DFT results

compound & method & remark & activation barrier from the adsorbed reactant [eV] \\
\hline
elementary step SiHF$_{2}$* → SiHF* + F* at the Co/Si-terminated (110) surface of CoSi$_{2}$ & RPBE//rev-vdW-DF2 & - & 0.73 \\
CH$_{3}$COH* dissociation to CH$_{3}$CO* + H* at the (111) surface of platinum & r2SCAN+rVV10//rev-vdW-DF2 & the same calculation in rev-vdW-DF2 missed its lab check & 0.25 \\